Simulation summary

compound  space group  method  volume [Å³/atom]
Cl2 K1 Mg2 P1  P-3m1  r2SCAN+rVV10  25.7
I1 Nd1 Te1  R-3m  GGA-PBE  44.5